DFT results

TaVPt<sub>14</sub> in P4/mmm, neutral platinum vacancy (Vac<sub>Pt</sub>) (site 2 of 5), 32-atom host supercell
functional: PBEsol
average DOS within approximately ±0.4 eV of the Fermi level: 0.967 states/eV per atom

In<sub>6</sub>AsSb<sub>5</sub> in P4mm, cadmium dopant on an indium site (CdIn) (next to 2 In and 8 Sb), 1/12 substitution
functional: PBEsol
average DOS within approximately ±0.4 eV of the Fermi level: 0.420 states/eV per atom

Zr<sub>4</sub>AlC<sub>2</sub>Sb in P-6m2, neutral zirconium on the antimony site (ZrSb), 32-atom host supercell
functional: optB88-vdW
average DOS within approximately ±0.4 eV of the Fermi level: 0.506 states/eV per atom

YAlSi in P31m
functional: HISS
average DOS within approximately ±0.4 eV of the Fermi level: 0.311 states/eV per atom

Sc3ZrSb2 in P-4m2, neutral Zr-on-Sc antisite (5-fold site), 24-atom cell
functional: r²SCAN
average DOS within approximately ±0.4 eV of the Fermi level: 0.786 states/eV per atom

Y<sub>6</sub>In<sub>2</sub>CO in Fm-3m, neutral interstitial oxygen (O<sub>i</sub>), 30-atom host supercell
functional: PBEsol
average DOS within approximately ±0.4 eV of the Fermi level: 0.427 states/eV per atom

body-centered cubic Nb, substitutional rhodium impurity (RhNb), 1/32 substitution
functional: r²SCAN
average DOS within approximately ±0.4 eV of the Fermi level: 1.263 states/eV per atom

ScCo2Mg in Cmcm
functional: optB88-vdW
average DOS within approximately ±0.4 eV of the Fermi level: 0.943 states/eV per atom

Pt<sub>3</sub>S<sub>2</sub>Se<sub>2</sub>Te<sub>2</sub> in Cm
functional: HSEsol
average DOS within approximately ±0.4 eV of the Fermi level: 0.178 states/eV per atom

HfTaGaC in P-3m1, Ge substituting for Ga, 1 in 8
functional: optPBE-vdW
average DOS within approximately ±0.4 eV of the Fermi level: 0.330 states/eV per atom

D022 Pd<sub>3</sub>In, antimony dopant on a palladium site (SbPd) (site 2 of 2), 6.67% Sb-doped
functional: MS0
average DOS within approximately ±0.4 eV of the Fermi level: 0.427 states/eV per atom

W<sub>2</sub>TiMoSi<sub>4</sub> in Pmm2
functional: r2SCAN+SOC
average DOS within approximately ±0.4 eV of the Fermi level: 0.460 states/eV per atom

L12 TiPt<sub>3</sub> in Pm-3m, magnesium dopant on a titanium site (MgTi), 1/8 substitution
functional: r²SCAN
remark: doubtful
average DOS within approximately ±0.4 eV of the Fermi level: 0.397 states/eV per atom

4H-BaRuO<sub>3</sub>
functional: LDA
average DOS within approximately ±0.4 eV of the Fermi level: 0.616 states/eV per atom

Rh<sub>4</sub>Ge<sub>3</sub>Si in Pm, aluminum dopant on a germanium site (AlGe) (site 3 of 3), 1/12 substitution
functional: r²SCAN
average DOS within approximately ±0.4 eV of the Fermi level: 0.406 states/eV per atom

Sr2Rh4NiSb3 in P-4m2
functional: r2SCAN+rVV10
average DOS within approximately ±0.4 eV of the Fermi level: 0.709 states/eV per atom
near-E<sub>F</sub> spin polarization: -14.03 %
largest local spin magnetic moment μ<sub>spin</sub>: 0.799 μ_B

YScCTe in P63mc, neutral Te vacancy, 32-atom cell
functional: r²SCAN
average DOS within approximately ±0.4 eV of the Fermi level: 0.328 states/eV per atom

LaMnRhGe<sub>2</sub> in I-4m2, neutral manganese on the rhodium site (MnRh), 30-atom host supercell
functional: r²SCAN
average DOS within approximately ±0.4 eV of the Fermi level: 0.534 states/eV per atom
near-E<sub>F</sub> spin polarization: -12.70 %
total spin moment m<sub>s</sub> of the cell: 3.619 μ_B
largest local spin magnetic moment μ<sub>spin</sub>: 3.531 μ_B

ZrTiN in Pmmn
functional: rev-vdW-DF2
average DOS within approximately ±0.4 eV of the Fermi level: 0.711 states/eV per atom

Zr<sub>2</sub>Nb<sub>2</sub>C<sub>3</sub> in R-3m, neutral carbon vacancy (VC) (next to 6 Nb), 28-atom host supercell
functional: r2SCAN+SOC
average DOS within approximately ±0.4 eV of the Fermi level: 0.440 states/eV per atom

Sc<sub>3</sub>Cu<sub>2</sub>Ga<sub>9</sub> in Immm, yttrium dopant on a scandium site (YSc) (next to 12 Ga), 11.1% Y-doped
functional: PBEsol
average DOS within approximately ±0.4 eV of the Fermi level: 0.338 states/eV per atom

Ni3Zn3Ga in R-3m
functional: r²SCAN
average DOS within approximately ±0.4 eV of the Fermi level: 0.404 states/eV per atom

Al<sub>4</sub>Hf<sub>2</sub>ZrC<sub>6</sub> in R3m
functional: mBEEF
average DOS within approximately ±0.4 eV of the Fermi level: 0.118 states/eV per atom

Mg<sub>9</sub>LaSc<sub>2</sub> in C2/m, titanium dopant on a scandium site (TiSc), 1/6 substitution
functional: r²SCAN
average DOS within approximately ±0.4 eV of the Fermi level: 0.739 states/eV per atom
near-E<sub>F</sub> spin polarization: 7.04 %
total spin moment m<sub>s</sub> of the cell: 4.371 μ_B
largest local spin magnetic moment μ<sub>spin</sub>: 1.998 μ_B